BaSbAsO6 (space group P312), (11-20) surface, 5.1 Å film by PBEsol => specific surface energy 0.78 J/m2
PbAt2 (space group No. 186) by rVV10 => directionally averaged hole effective mass (harmonic mean) 0.387 m₀, GH 7.14 GPa, Young's modulus (Voigt–Reuss–Hill average) 18.82 GPa, stiffness matrix element C11 25.92 GPa, stiffness matrix element C12 12.79 GPa
NiRhLa2B2N2 (space group No. 115) by MACE-MPA-0 (machine-learned potential) => bulk elastic modulus 124 GPa
PtInF6 (space group P-1), neutral F vacancy (site 1 of 3), 32-atom cell by r²SCAN (remark: doubtful: the average over energy may be far from the value at the Fermi level itself, and can even change the other way) => electronic density of states near the Fermi level (within about 0.4 eV) 0.234 states/eV per atom
(010) CrNb5 surface (space group No. 65), 6.7 Å thick film by mBEEF (remark: doubtful) => electronic density of states near the Fermi level (within about 0.2 eV) 1.224 states/eV per atom
(110) CdSr2PAs surface (space group No. 36), 12.6 Å thick film by MS0 => CBM depth below vacuum 1.90 eV
(010) Sn2Ir2Ba surface (space group No. 70), 11.5 Å thick film by MS0 => work function 3.73 eV
HHgOF (space group No. 19), S-on-O substitution, 1/8 substitution by r2SCAN+D3(BJ) => cell parameter a 4.942 angstrom, cell parameter along the b axis 6.110 angstrom, c lattice constant 6.959 angstrom, average distance from the dopant atom to the nearest neighboring atom 1.759 angstrom, change in average atomic volume 4.552 %
Zn4Cu3La2Mg (space group No. 115) by BEEF-vdW => electronic density of states near the Fermi level (within about 0.4 eV) 0.736 states/eV per atom
Sc3Rh2In4 (space group P-6), Cd substituting for In (12-fold site), 1 in 12 by N12 => electronic density of states near the Fermi level (within about 0.4 eV) 0.570 states/eV per atom
ScVFe4 (space group F-43m) by mBEEF (remark: doubtful) => electronic density of states near the Fermi level (within about 0.4 eV) 0.768 states/eV per atom, spin polarization near the Fermi level -44.42 %, largest local magnetic moment (spin contribution) 2.497 μ_B
NbNi4Al5 (space group P4/mmm), (110) surface, 8.1 Å film by HSE06 => electronic density of states near the Fermi level (within about 0.2 eV) 0.389 states/eV per atom